Computed values

We ran rVV10 on CaRu₂GeAs [I4mm, No. 107] (+0.5% biaxial strain in the (100) plane) and found that its density of states within about 0.2 eV of the Fermi level is 0.583 states/eV per atom, its energy relative to the unstrained cell is 0.496 meV/atom and its mean in-plane stress, positive in tension is 0.834 GPa. We ran HSE06 on BeMgSi₂As₄ [I4̄2m, No. 121] and found that its calculated smallest direct gap is 1.232 eV and its hole mass (harmonic mean over directions) is 0.264 m_e.